Q: What does RPBE at r2SCAN's lattice give for C on O's site next to Y on Zr's site in monoclinic ZrO2 in P21/c (charge +2, at a 3-fold site of O, C1 symmetry)?
A: The ⟨d(C–O)⟩ over 2 O neighbors of the defect C is 1.396 Å.